| Compound | Symmetry | Case | Functional | Remark | Result |
|---|---|---|---|---|---|
| CaPd4Au8 | C2/m, no. 12 | neutral Au self-interstitial (Au_i), 26-atom cell, from the pure elements | DFT-r2SCAN | - | defect formation energy 1.34 eV |
| Ti3Co2Pd2As4 | Pm | Au substituting for Pd (10-fold site), 1 in 6 | DFT-r2SCAN | - | lattice constant a 6.294 Å; lattice constant b 3.778 Å; lattice constant c 7.198 Å; mean distance from the doped site to its 10 nearest neighbours 2.813 Å; change in volume per atom 0.773 % |
| Ru9Ir | P-6m2, no. 187 | - | DFT-r2SCAN | doubtful: the average over energy may be far from the value at the Fermi level itself, and can even change the other way | density of states within about 0.4 eV of the Fermi level 0.798 states/eV per atom |
| Ni7Sn | Fm-3m, no. 225 | Mn dopant on a Ni site (Mn_Ni) (next to 12 Ni), 1 in 28 | DFT-r2SCAN | - | density of states within about 0.4 eV of the Fermi level 0.925 states/eV per atom; spin polarisation near the Fermi level -58.56 %; largest spin moment on one atom 3.820 μB |
| NbCuSn | Pnma | (010) surface, 3.9 Å film | DFT-r2SCAN | - | work function 4.41 eV |
| Rb2CoNi2S4 | Fmmm | neutral H interstitial, 36-atom cell, from the pure elements | DFT-PBEsol | - | defect formation energy 0.06 eV |
| Sn4GeTe5 | R-3m | (11-20) surface, 6.6 Å film | DFT (LDA) | doubtful: the cells may differ in a second way, such as a distortion that only some of them made, so their differences needn't come from the stated change | electron affinity 4.52 eV |
| MoCoNi2 | I4/mmm | - | DFT-r2SCAN | - | lattice constant a 3.496 Å; lattice constant c 7.491 Å |